La on Al's site next to Si on Al's site in alpha-Al2O3 in R-3c (charge 0, spin 1/2, about C1 symmetry, nucleus: Al with 6 O at 1.71 to 2.05 Å, 3.91 Å from the atom with the most spin) was studied in HSE06 hybrid DFT (remark: this charge is never the stable one), where its ²⁷Al quadrupolar coupling constant equals -14.3 MHz, its electric field gradient asymmetry parameter equals 0.26, its Voronoi atomic spin population ρ equals 0.010 electrons, its s contribution to the site's PAW-sphere spin magnetisation equals 0.005 electrons, its Np↑ − Np↓ in the atom's PAW sphere equals 0.005 electrons and its d-projected spin magnetization within the atom's PAW sphere equals 0.002 electrons. Within DD-PBE0 on HSE06 geometries, the Li_Al–Sc_Al complex in aluminium nitride (AlN) (charge 0, spin 1, about Cs symmetry, nucleus: Al with 4 N at 1.87 to 1.89 Å, 1.89 Å from the atom with the most spin, mean of 2 alike) is found to have a ²⁷Al quadrupolar coupling constant of 3.64 MHz and a Voronoi atomic spin population ρ of -0.002 electrons.